Computed values

formula	space group	theory	remark	harmonic mean of the directional hole effective masses [mₑ]
sodium yttrium bismuth telluride (Na₂YBiTe₄)	P2/m, #10	DFT-LDA	doubtful	0.368